Simulation summary

## PdAgCu₄Sn₂ [Pm, #6], neutral antisite tin on the palladium sublattice (Sn_Pd), 32-atom cell
DFT-r2SCAN results
mean outward shift of the defect site's first shell of neighbours: 0.076 Å
largest shift of a host atom: 0.269 Å

## Ga₂Al₄P₃Sb₃ [P-4m2, #115], neutral aluminum monovacancy (V_Al) (site 2 of 2), 24-atom cell
DFT-r2SCAN results
mean outward shift of the defect site's first shell of neighbours: -0.184 Å
largest shift of a host atom: 0.344 Å

## Hf₆C₃N₂O [P-1, #2], neutral nitrogen monovacancy (V_N), 36-atom cell
DFT-r2SCAN results
mean outward shift of the defect site's first shell of neighbours: 0.055 Å
largest shift of a host atom: 0.074 Å

## SrPd₃P [C2/m, #12], neutral antisite palladium on the strontium sublattice (Pd_Sr), 30-atom cell
DFT-r2SCAN results
mean outward shift of the defect site's first shell of neighbours: -0.081 Å
largest shift of a host atom: 0.285 Å

## Ti₈Sn [I4/mmm, #139], neutral titanium monovacancy (V_Ti) (next to 2 Sn and 10 Ti), 27-atom cell
DFT-r2SCAN results
mean outward shift of the defect site's first shell of neighbours: 0.037 Å
largest shift of a host atom: 0.209 Å

## ordered Cd₀.₆₂₅Zn₀.₃₇₅Se [Cm, #8], neutral cadmium monovacancy (V_Cd) (site 4 of 5), 32-atom cell
DFT-r2SCAN results
mean outward shift of the defect site's first shell of neighbours: -0.206 Å
largest shift of a host atom: 0.250 Å

## Sr₂Rh₃Sn [R-3m, #166], neutral rhodium monovacancy (V_Rh), 24-atom cell
DFT-r2SCAN results
mean outward shift of the defect site's first shell of neighbours: 0.036 Å
largest shift of a host atom: 0.160 Å

## VMo₂TaS₈ [P3m1, #156], neutral antisite tantalum on the molybdenum sublattice (Ta_Mo) (site 2 of 2), 36-atom cell
r2SCAN+D3(BJ) results
mean outward shift of the defect site's first shell of neighbours: 0.028 Å
largest shift of a host atom: 0.033 Å

## ordered ZnS₀.₂₅Te₀.₇₅ [R3m, #160], neutral zinc monovacancy (V_Zn) (site 4 of 4), 32-atom cell
DFT-r2SCAN results
mean outward shift of the defect site's first shell of neighbours: -0.108 Å
largest shift of a host atom: 0.134 Å

## Mg₃AgZn₈ [P3m1, #156], neutral zinc monovacancy (V_Zn) (site 2 of 4), 36-atom cell
DFT-r2SCAN results
remark: doubtful: the result may have an error that comes from the set-up or the analysis
mean outward shift of the defect site's first shell of neighbours: -0.112 Å

## ZnVAlO4 [Imma], neutral O vacancy (next to 2 Al, 1 V and 1 Zn), 28-atom cell
DFT-r2SCAN results
mean outward shift of the defect site's first shell of neighbours: -0.098 Å
largest shift of a host atom: 0.421 Å

## ZnAl [P4/nmm, #129], neutral antisite zinc on the aluminum sublattice (Zn_Al), 32-atom cell
DFT-r2SCAN results
mean outward shift of the defect site's first shell of neighbours: -0.005 Å
largest shift of a host atom: 0.016 Å

## NbRhSi [Pnma, #62], neutral antisite niobium on the rhodium sublattice (Nb_Rh), 24-atom cell
DFT-r2SCAN results
mean outward shift of the defect site's first shell of neighbours: 0.124 Å
largest shift of a host atom: 0.156 Å

## NbRuAu [Cmcm], neutral Au vacancy, 36-atom cell
DFT-r2SCAN results
mean outward shift of the defect site's first shell of neighbours: -0.063 Å
largest shift of a host atom: 0.181 Å

## Au₃Ag₁₂In [P4/mmm, #123], neutral gold monovacancy (V_Au) (site 1 of 2), 32-atom cell
DFT-r2SCAN results
mean outward shift of the defect site's first shell of neighbours: -0.029 Å
largest shift of a host atom: 0.058 Å

## ordered MgPbSe₁.₅Te₀.₅ [P1, #1], neutral magnesium monovacancy (V_Mg) (next to 4 Se and 2 Te), 32-atom cell
DFT-r2SCAN results
mean outward shift of the defect site's first shell of neighbours: 0.137 Å
largest shift of a host atom: 0.395 Å